DFT results

WC gives Cu<sub>3</sub>WTi<sub>4</sub> (P4/mmm) a density of states within about 0.2 eV of the Fermi level of 0.972 states/eV per atom, a spin polarisation near the Fermi level of 0.72 % and a largest spin moment on one atom of 0.600 μB.
DFT-LDA gives AlAg<sub>3</sub>Co<sub>4</sub> (Cm) (no spin) a density of states within about 0.2 eV of the Fermi level of 1.425 states/eV per atom.
DFT-LDA predicts that Hf3Ni2Si3Ge (Cm) has a density of states within about 0.2 eV of the Fermi level of 0.344 states/eV per atom.
HSE gives ZnLa<sub>2</sub>Sb<sub>4</sub> (P-4m2) (on the lattice of Y2ZnSb4) a density of states within about 0.2 eV of the Fermi level of 0.231 states/eV per atom.
DFT-LDA gives TiNi4Au (F-43m) (at 2.5 GPa) a density of states within about 0.2 eV of the Fermi level of 0.650 states/eV per atom.
r²SCAN predicts that Cu<sub>6</sub>TaTi<sub>2</sub> (P6/mmm) (at 6 GPa) has a density of states within about 0.2 eV of the Fermi level of 0.447 states/eV per atom.
GGA-PBEsol gives HfTi3CrC5 (R3m) (-2.25% biaxial strain in the (0001) plane) a density of states within about 0.2 eV of the Fermi level of 0.268 states/eV per atom, an energy relative to the unstrained cell of 18.31 meV/atom and a mean in-plane stress, positive in tension of -13.25 GPa.
rev-vdW-DF2 predicts that MoSnSSe3 (Cm) (on the lattice of HfSnSSe3) has a density of states within about 0.2 eV of the Fermi level of 0.440 states/eV per atom.
r²SCAN predicts that Fe2CoB2 (Immm) (at 10 GPa) has a density of states within about 0.2 eV of the Fermi level of 0.582 states/eV per atom, a spin polarisation near the Fermi level of -59.11 % and a largest spin moment on one atom of 2.242 μB.
r²SCAN gives Ni4Ru3Al (Pmmm) (-1.5% biaxial strain in the (001) plane) a density of states within about 0.2 eV of the Fermi level of 1.082 states/eV per atom, an energy relative to the unstrained cell of 5.572 meV/atom and a mean in-plane stress, positive in tension of -5.053 GPa.
GGA-PBEsol gives In<sub>5</sub>Ag (Cmmm) (+1.6% biaxial strain in the (100) plane, other dimensions held) a density of states within about 0.2 eV of the Fermi level of 0.436 states/eV per atom, an energy relative to the unstrained cell of 3.983 meV/atom and a mean in-plane stress, positive in tension of 1.592 GPa.
PBEsol+D3(BJ) gives LiCu2F6 (P321) a density of states within about 0.2 eV of the Fermi level of 0.557 states/eV per atom and a largest spin moment on one atom of 0.000 μB.